First-principles data

[r2SCAN] Al9Au2Sr3 [#71]: formation energy per atom = -0.36 eV/atom
[r2SCAN+U] NiCaH3BP2O10 [#15]: EFG tensor eigenvalue V_zz for P = 2.90 ×10²¹ V/m², EFG asymmetry (P) = 0.75
[r2SCAN+U+rVV10 shifted to the HSE06 gap] CoO2 [#12]: n (λ = 589 nm, E nearly ⊥ ab) = 2.57, index of refraction at 589 nm along a principal axis tilted 4° from a = 3.44, refractive index at 589 nm for light polarized along b = 3.45
[r2SCAN] AuMg7 [#225]: minimum magnesium–gold bond distance d_min = 3.08 angstrom, first-neighbor distance r(Mg–Mg) = 3.08 angstrom
[r2SCAN+U shifted to the HSE06 gap] TbFe3B4O12 [#152] (remark: 4f levels left out): direct absorption onset at α = 1 μm⁻¹ = 3.85 eV, computed optical absorption onset relative to E_g = 0.08 eV, direct absorption onset at α = 10 μm⁻¹ = 4.13 eV, direct absorption coefficient at 589 nm = 0.00 per μm, ideal PCE at 0.5 μm absorber thickness (direct transitions only) = 0.2 %
[r2SCAN+rVV10] Y8AsTe4Se3 [#166]: ε_2^inter(3 eV) = 3.3, ε_2^inter(5 eV) = 8.5
[r2SCAN+rVV10] NaZnAsSe3 [P21/m]: hole effective mass along b = 0.33 m_0, effective mass of holes at an angle of 15° to [101] = 1.7 m_0, effective mass of holes at an angle of 10° to [10−1] = 6.3 m_0
[r2SCAN+rVV10] In3BiTe2 [#139]: product of resistivity and electron mean free path along the least favourable axis = 28.5 ×10⁻¹⁶ Ω m²